{"formula": "Cu1 Sn2 Y2", "sg": "No. 12", "xc": "r²SCAN", "electrons per atom (filled shells, Y 4d)": 2.1, "band centre from the Fermi level (filled shells, Y 4d) [eV]": -2.04, "electrons per atom (filled shells, Cu 3d)": 9.7, "band centre from the Fermi level (filled shells, Cu 3d) [eV]": -3.37, "electrons per atom (filled shells, Sn 5s)": 1.4, "band centre from the Fermi level (filled shells, Sn 5s) [eV]": -7.84}
{"formula": "Br5 Cu1 Rb1 Y1", "sg": "No. 15", "xc": "r2SCAN+rVV10", "electrons per atom (filled shells, Rb 4p)": 6.0, "band centre from the valence band top (filled shells, Rb 4p) [eV]": -10.73, "electrons per atom (filled shells, Y 4d)": 1.7, "electrons per atom (filled shells, Cu 3d)": 9.9, "band centre from the valence band top (filled shells, Cu 3d) [eV]": -0.49, "electrons per atom (filled shells, Br 4p)": 5.5}
{"formula": "Cs1 Mn1 O8 P2", "sg": "No. 12", "xc": "r2SCAN+U", "electrons per atom (filled shells, O 2p)": 4.9, "band centre from the valence band top (filled shells, O 2p) [eV]": -2.78}
{"formula": "Ca1 S4 Zr2", "sg": "No. 63", "xc": "r²SCAN", "electrons per atom (filled shells, Zr 4d)": 2.9, "electrons per atom (filled shells, S 3p)": 4.8, "band centre from the Fermi level (filled shells, S 3p) [eV]": -4.61}
{"formula": "Ba2PtSn2", "sg": "C2/m", "xc": "r²SCAN", "electrons per atom (filled shells, Sn 5p)": 3.4, "band centre from the Fermi level (filled shells, Sn 5p) [eV]": -2.01}
{"formula": "Cs2TiSnO4", "sg": "Pmmn", "xc": "r²SCAN", "electrons per atom (filled shells, Cs 5p)": 5.9, "band centre from the valence band top (filled shells, Cs 5p) [eV]": -7.66, "electrons per atom (filled shells, Ti 3d)": 2.2, "band centre from the valence band top (filled shells, Ti 3d) [eV]": -2.76, "electrons per atom (filled shells, Sn 5s)": 1.5, "band centre from the valence band top (filled shells, Sn 5s) [eV]": -4.02}
{"formula": "ordered Rb0.25K0.75TlBr2", "sg": "No. 166", "xc": "r2SCAN+rVV10", "electrons per atom (filled shells, Rb 4p)": 6.0, "band centre from the valence band top (filled shells, Rb 4p) [eV]": -9.44, "electrons per atom (filled shells, K 3p)": 6.0, "band centre from the valence band top (filled shells, K 3p) [eV]": -12.32, "electrons per atom (filled shells, Tl 6s)": 2.0, "band centre from the valence band top (filled shells, Tl 6s) [eV]": -3.37}
{"formula": "Li4 Mn3 O7", "sg": "No. 2", "xc": "r2SCAN+U", "electrons per atom (filled shells, Mn 3d)": 4.9, "band centre from the valence band top (filled shells, Mn 3d) [eV]": -3.96, "electrons per atom (filled shells, O 2p)": 5.1, "band centre from the valence band top (filled shells, O 2p) [eV]": -3.42}
{"formula": "Cu1 Ga1 O4 Pt1", "sg": "No. 74", "xc": "r2SCAN+U", "electrons per atom (filled shells, Cu 3d)": 9.8, "band centre from the valence band top (filled shells, Cu 3d) [eV]": -0.87, "electrons per atom (filled shells, Pt 5d)": 7.7, "band centre from the valence band top (filled shells, Pt 5d) [eV]": -4.37, "electrons per atom (filled shells, Ga 4s)": 0.5, "band centre from the valence band top (filled shells, Ga 4s) [eV]": -6.91}
{"formula": "Pd2 Pt1 Sn8", "sg": "No. 2", "xc": "r²SCAN", "electrons per atom (filled shells, Pd 4d)": 9.3, "band centre from the Fermi level (filled shells, Pd 4d) [eV]": -3.71, "electrons per atom (filled shells, Pt 5d)": 9.0, "band centre from the Fermi level (filled shells, Pt 5d) [eV]": -3.81, "electrons per atom (filled shells, Sn 5s)": 1.5, "band centre from the Fermi level (filled shells, Sn 5s) [eV]": -7.11}
{"formula": "Al1 Mg2 Pt3", "sg": "No. 164", "xc": "r²SCAN", "electrons per atom (filled shells, Pt 5d)": 9.3, "band centre from the Fermi level (filled shells, Pt 5d) [eV]": -3.75, "electrons per atom (filled shells, Al 3p)": 2.6, "band centre from the Fermi level (filled shells, Al 3p) [eV]": -4.45}
{"formula": "GdTa4O12", "sg": "Pm", "xc": "r²SCAN", "electrons per atom (filled shells, Gd 5d)": 1.1, "band centre from the valence band top (filled shells, Gd 5d) [eV]": -2.95, "electrons per atom (filled shells, Gd 4f)": 7.1, "band centre from the valence band top (filled shells, Gd 4f) [eV]": -2.60, "electrons per atom (filled shells, Ta 5d)": 2.3, "band centre from the valence band top (filled shells, Ta 5d) [eV]": -3.83}
{"formula": "F5 H6 N2 Sb1", "sg": "No. 62", "xc": "r2SCAN+rVV10", "electrons per atom (filled shells, H 1s)": 0.4, "band centre from the valence band top (filled shells, H 1s) [eV]": -7.45, "electrons per atom (filled shells, F 2p)": 5.6, "band centre from the valence band top (filled shells, F 2p) [eV]": -3.02}
{"formula": "KFe2As2", "sg": "I4/mmm", "xc": "r²SCAN", "electrons per atom (filled shells, As 4p)": 4.2, "band centre from the valence band top (filled shells, As 4p) [eV]": -2.86}
{"formula": "Br8 Cd1 Ge3", "sg": "No. 166", "xc": "r2SCAN+rVV10", "electrons per atom (filled shells, Cd 4d)": 10, "band centre from the valence band top (filled shells, Cd 4d) [eV]": -7.94, "electrons per atom (filled shells, Ge 4s)": 2.0, "band centre from the valence band top (filled shells, Ge 4s) [eV]": -6.04, "electrons per atom (filled shells, Ge 4p)": 1.6, "electrons per atom (filled shells, Br 4p)": 5.3}
{"formula": "Mn1 Sn4 Zn1", "sg": "No. 140", "xc": "r²SCAN", "electrons per atom (filled shells, Sn 5p)": 2.7, "band centre from the Fermi level (filled shells, Sn 5p) [eV]": -3.38}